Computed values

a 5-atom Sb cluster on α-cristobalite SiO2(101) with 2.4 OSiMe3 and 2.4 OH per nm², lowest form found, unreacted with the surface by DFT (PBEsol) (remark: the same calculation in r2SCAN+rVV10 missed its lab check; an atom lies within the surface) → average energy per atom needed to remove all atoms of the cluster from the surface to vacuum as free atoms 2.48 eV, energy to split into supported clusters of 3 and 2 atoms 2.61 eV